formula & symmetry & system & experimental value & theory & remark & result \\
\hline
CoPdCu & P-3m1 & +1.5% biaxial strain in the (0001) plane & - & PBEsol & - & lattice constant a 2.650 Å; length of lattice vector c 12.39 Å; mass per unit volume 10.09 g/cm3; ⟨d$_{NN}$⟩ 2.549 Å; min. Cu–1NN distance 2.497 Å; longest Cu–X distance (X = first-shell neighbor) 2.650 Å \\
cubic ZrO$_{2}$ & - & - & ZrO2 (α, monoclinic, P21/c): formation enthalpy = -263.04 kcal/mol, or -3.8022 eV/atom (single crystal, 298.15 K) & PBE & - & formation energy per atom -3.34 eV/atom \\
Y6ScAlN8 & C2/m & - & - & PET-OMat-S (machine-learned potential) & - & volume 13.6 Å^3/atom \\
trigonal HgCdSSe & P3m1 & uniaxial [11$\bar{2}$0] strain of -1.5% & - & PBE & - & average strain perpendicular to the loading direction 0.525 % \\
orthorhombic RuAsP & Pmn2$_{1}$ & uniaxial [001] strain of -1.5% & - & PET-MAD-S 1.6+D3(BJ) (machine-learned potential) & - & energy relative to the unstrained structure 3.919 meV per atom; uniaxial stress σ (positive in tension) -5.523 GPa \\
orthorhombic NiCo$_{5}$Fe$_{6}$ & Pmmm & - & - & EAM (force field) & - & lowest optical phonon frequency at Γ (imaginary shown as negative) 101.1 cm^-1 \\
trigonal AlInPAs & P3m1 & biaxially strained by -1.6% in the (0001) plane & - & PBE & - & volume 24.3 Å^3/atom \\
orthorhombic CdSn$_{5}$O$_{6}$ & Pmm2 & biaxially strained by +0.5% in the (001) plane & - & PBE+D3(BJ) & - & lattice constant a 3.874 Å; b 11.46 Å; length of lattice vector c 4.660 Å; mass per unit volume 6.436 g/cm3; ⟨d$_{NN}$⟩ 2.200 Å; min. Cd–1NN distance 2.243 Å \\
monoclinic CrMo$_{3}$CN$_{3}$ & Pm & P = 3 GPa & - & PBE & - & volume 9.7 Å^3/atom \\
3C-SiC & - & - & hole mass = 0.45 m_e (3C) & SCAN & - & hole conductivity effective mass (directional harmonic mean) 0.473 mₑ \\
Sr2PbSnO6 & C2/m & +4.5% biaxial strain in the (001) plane & - & PBE & - & volume 15.4 Å^3/atom \\
orthorhombic Bi$_{4}$O$_{4}$TeSe & Cmmm & - & - & PBE & doubtful: it includes the strain energy of another functional's geometry & formation energy per atom -0.90 eV/atom \\